{"compound": "gaseous RhFCl2⁻", "system": "quartet, anion of: dichlorofluororhodium", "method": "ωB97X-D3(BJ)", "remark": "a ground state's spin is unsure", "ZPVE [eV]": 0.079}
{"compound": "the third transition state in the aqueous cleavage of the Ti-N bond of Ti(OH)3-NHTi(OH)3 (a cluster model of the oxidised surface of a nitride of Ti) by Cl⁻", "system": "3 further explicit waters, etchant at 1 mol/L, a path on which the metal first binds the new group; at this point: Ti-N breaks", "method": "B3LYP-D4/C-PCM", "Ti–N(leaving group) distance [Å]": 3.023, "absolute value of the imaginary frequency [1/cm]": 102}
{"compound": "amorphous In-Ga-Zn oxide (In:Ga:Zn = 1:3:6)", "system": "Zn atom (bonded to 4 O at 1.93 to 2.08 Å), defect-free, quenched sample 4", "method": "LAK on r2SCAN geometries", "remark": "such values missed their lab check; a learned potential made the glass", "⁶⁷Zn quadrupolar coupling constant C_Q [MHz]": 19.2}
{"compound": "aqueous cleavage of the Si-O bond of Si(OH)2-O in the ring Si(OH)2O(SiH2O) (a cluster model of strained SiO2) by HF with H3O⁺", "system": "extra explicit H2O: 3, etchant: 1 mol/L, preassociated, mechanism: associative, path: alternative to lowest found", "method": "LC-ωPBE-D3(BJ)/SMD//B3LYP-D4", "remark": "this method missed its lab check; a structure keeps a stray imaginary mode", "Gibbs energy of activation at 25 °C taken as the largest increase from the reactants or any preceding minimum [kJ/mol]": 40.3}
{"compound": "solid Cr(C5H4Me)2", "system": "molecular crystal, space group P21/c, 4 formula units per primitive cell", "method": "rev-vdW-DF2", "average Cr–C bond length [Å]": 2.150, "shortest intermolecular C···H distance [Å]": 2.66, "shortest nonbonded H...H distance between molecules [Å]": 2.23, "shortest nonbonded C...C distance between molecules [Å]": 3.46, "shortest intermolecular Cr···C distance [Å]": 4.40}
{"compound": "a rearranged form of bare β-Si3N4(0001), after replacing 2.0 N per nm² by 3 F each", "system": "1.50 nm² cell", "method": "r2SCAN+rVV10", "remark": "a rebuilt layer, which a real surface needn't reach; from a provisional projection", "baseline mean ICOHP per surviving Si–N back bond, prior to modification, surface Si that goes on to bond 1 added F [eV]": -7.50, "avg. ICOHP (Si–N back bonds, intact), after modification, surface Si bound to 1 added F [eV]": -8.12}
{"compound": "Ca₂HfO₄", "space_group": "No. 61", "method": "DFT (PBEsol)", "low-frequency dielectric constant (at 0 K)": 18.8}
{"compound": "aqueous-phase scission of the Si-O linkage by OH⁻ in the Si(CH₃)₂(OH)-OSi(OH)₃ cluster representing an organosilicate low-κ dielectric", "system": "associative pathway, 3 additional explicit waters, etchant concentration 1 mol/L", "method": "PBE0-D3(BJ)/SMD//B3LYP-D4", "remark": "this method missed its lab check; the change with temperature is unreliable", "log10 of the per-bond transition state theory rate in s⁻¹ at 80 °C in 1 M etchant": -0.2}
{"compound": "amorphous SiO2 with 4.1 OH per nm²", "system": "Si atom (in a molecule with no bond to the surface; bonded to 3 Cl and Si; one of 2 alike) of intact adsorbed Si2Cl6, coverage 0.69 per nm²", "method": "HSE06 ΔSCF on r2SCAN+rVV10 geometries", "remark": "not checked against measurements; one small patch, and a learned potential made the glass; the surface is metastable, as it has a lower form", "Si 2p3/2 binding energy shift relative to Si bonded to 3 Cl and Si in gas-phase Si₂Cl₆ [eV]": -0.56}
{"compound": "SiO₂/Si₃N₄ interface", "system": "mean line of the regular N atoms inside the amorphous Si3N4 in a stack", "method": "PBEsol on HSE06 geometries", "remark": "one small model of the interface", "σ(ΔEB) over atoms for N 1s (initial state) [eV]": 0.38}
{"compound": "fluorinated monoclinic ZrO2(001), with 7.5 bridging F per nm²", "system": "recoil ejection of F from the surface, single recoil event of 8.43 eV, outermost F knocked outward at 0° to the surface normal, 2 F-Zr bonds to the substrate, 1.07 nm² supercell at 0 K", "method": "r2SCAN molecular dynamics", "remark": "the fragment may still share charge with the slab where its flight was stopped", "increase in potential energy at t = 56.61 fs [eV]": 5.98}
{"compound": "the transition state in the aqueous oxidation of the Ge-H bond of Ge(GeH3)2(OH)-H (a cluster model of germanium) by H2O2", "system": "3 further explicit waters, etchant at 1 mol/L, one-step oxidation; at this point: Ge-O forms, H-O forms, Ge-H breaks, O-O breaks and H transfer", "method": "B3LYP-D4/C-PCM", "Ge–H(leaving group) distance [Å]": 1.668, "absolute value of the imaginary frequency [1/cm]": 910, "r(Ge–O, forming) [Å]": 2.936, "angle between the incoming and leaving groups at the reaction center [degrees]": 14}
{"compound": "gaseous MoBr(CO)⁺", "system": "quintet, cation of: bromo(carbonyl)molybdenum", "method": "ωB97X-D3(BJ)", "Mo–Br interatomic distance [Å]": 2.348, "Mo–C interatomic distance [Å]": 2.134, "θ_Br-Mo-C [degrees]": 95}
{"compound": "zinc-blende gallium arsenide", "system": "defect pair of a silicon atom occupying an arsenic lattice site and the arsenic vacancy, charge +2, atom: Ga with 1 Si at 2.33 Å and 2 As at 2.41 Å, 2.3 Å from the defect", "method": "r2SCAN ΔSCF", "remark": "such values missed their lab check, which had only other elements; one k-point can split like atoms by about 0.3 eV", "Ga 2p binding energy shift with respect to the pristine bulk [eV]": 0.47, "initial-state term of ΔEB(Ga 2p) (defective minus perfect crystal) [eV]": 0.59, "final-state contribution to the Ga 2p core-level shift relative to the perfect crystal [eV]": -0.12}
{"compound": "titanium disilicide", "space_group": "No. 63", "system": "O bound to the Ti vacancy, O adjacent to 3 Si", "method": "RPBE on rescaled r2SCAN geometries", "remark": "not checked against measurements", "binding energy Eb between the vacancy and the O interstitial (zero-point vibrations omitted, positive if binding is favourable) [eV]": 1.02, "O–vacancy binding energy (relative to interstitial O, positive for attraction, with r2SCAN ZPE correction) [eV]": 1.03}
{"compound": "the reaction CH2CHCHCH* + O* → CH2CHCHC* + OH* on Ru(10-11)", "method": "harmonic transition-state theory on rev-vdW-DF2", "remark": "this method missed its lab check on barriers", "log10 of the forward rate constant in s⁻¹ at 200 °C, per site at unit coverages": 2.2, "log10 of the forward rate constant in s⁻¹ at 300 °C, per site at unit coverages": 4.2, "log10 of the forward rate constant in s⁻¹ at 400 °C, per site at unit coverages": 5.5, "log10(k_rev/s⁻¹) at 300 °C, per site at unit coverages": 3.3}
{"compound": "(001)-(2×1) surface of Si with a Ge surface layer one atom thick, clean away from the reaction site", "system": "reaction Si2H5* → SiH(SiH3)* + H* (decomposition of an adsorbed fragment; the group's H moves to a surface Ge atom that is two bonds from its site, and its Si atom bonds to a surface Ge atom that is two bonds from its site) at the two atoms of one dimer (Ge-Si2H5 and Ge-H), 2.36 nm² simulation cell", "method": "r2SCAN+rVV10", "remark": "not checked against measurements; a state with two lone dangling bonds may have a lower, spin-polarized form", "reaction energy [eV]": 0.04}
{"compound": "free-standing wz-ZnO(112̄0) (bulk space group P6_3mc, thickness of 10 cation layers)", "system": "without adsorbed species", "method": "r2SCAN on r2SCAN+rVV10 geometries", "remark": "not checked against measurements", "surface formation energy (mean of both faces) [J/m²]": 1.17, "ΔE vs. bulk WZ (P63mc) [meV per cation]": 211.6, "vacuum-level difference ΔE_vac between the two sides (absolute value) [eV]": 0.00}
{"compound": "germanium–rubidium neutral-atom pair in isolation", "system": "lowest of the calculated electronic states", "method": "scalar-relativistic r2SCAN", "splitting between the two lowest-energy electron configurations found (R = 0.8 Å) [eV]": 0.36, "splitting between the two lowest-energy electron configurations found (R = 0.9 Å) [eV]": 0.82, "splitting between the two lowest-energy electron configurations found (R = 2 Å) [eV]": 0.63, "splitting between the two lowest-energy electron configurations found (R = 2.2 Å) [eV]": 0.01, "splitting between the two lowest-energy electron configurations found (R = 2.4 Å) [eV]": 0.58}
{"compound": "amorphous In-Ga oxide (In:Ga = 3:1)", "system": "Ga atom (bonded to 4 O; 2.75 Å from the defect) at interstitial H (charge -1; as H on metal; nearest metals In at 1.9 Å, In at 2.0 Å, Ga at 2.8 Å, Ga at 3.2 Å and In at 3.4 Å)", "method": "HSE06 on r2SCAN geometries", "remark": "such values missed their lab check; a learned potential made the glass; usually not the lowest form at this charge", "⁷¹Ga quadrupole coupling C_Q (eQV_zz/h) [MHz]": 14.7}
{"compound": "iridium monosilicide", "space_group": "No. 62", "system": "freestanding [010]-oriented nanowire, 0.47 nm in diameter,, 4 atoms/cell, cell formula Ir₂Si₂, 300 K, I ∥ wire axis", "method": "DFT (r2SCAN)", "remark": "not checked against measurements; very sensitive to the Fermi level", "ballistic conductance Gb with EF shifted by -0.2 eV [G₀]": 0.693, "ballistic conductance Gb with EF shifted by -0.1 eV [G₀]": 0.991, "ballistic conductance Gb with EF shifted by +0.1 eV [G₀]": 1.95, "ballistic conductance Gb with EF shifted by +0.2 eV [G₀]": 2.01}
{"compound": "amorphous HfO2 with 6.7 OH per nm²", "system": "bis(ethylcyclopentadienyl)ruthenium adsorbed on a full inhibitor layer of trimethoxy(propyl)silane (bound by Si(nPr)(OMe)3 + H* → SiC5H13O2* + CH4O; 2.5 per nm²), 1.19 nm² cell", "method": "transition-state theory on rev-vdW-DF2//r2SCAN+rVV10", "remark": "not checked against measurements; one patch of a glass that a learned potential made; with estimated vibrations", "base-10 logarithm of the rate constant for desorption of the intact molecule in s⁻¹ at 150 °C": 12.0}
{"compound": "BH3 adsorbed on Mo(110) precovered with 8.9 Cl per nm²", "system": "1.12 nm² cell", "method": "optB88-vdW//rev-vdW-DF2", "remark": "the same calculation in rev-vdW-DF2 missed its lab check on clean surfaces; the layer rearranges into a higher form than its reference, and a lower one may exist", "E_ads (negative if bound) [eV]": -0.96, "change in E_ads with respect to the pristine surface (positive = less strongly bound) [eV]": 1.85}
{"compound": "clean Co(0001) surface", "system": "Si atom (in C2H6Si; bonded to 2 C, and to 3 Co of the surface) of reacted SiMe3Cl (split into C2H6Si (on Co), CH3 (on Co) and Cl (on Co)), 1.19 nm⁻² coverage", "method": "PBEsol ΔSCF on r2SCAN+rVV10 geometries", "remark": "its lab check passed, but had no case like this; other products may be lower", "EB(Si 2p3/2) (EF = 0, calibrated to one experimental line) [eV]": 99.35}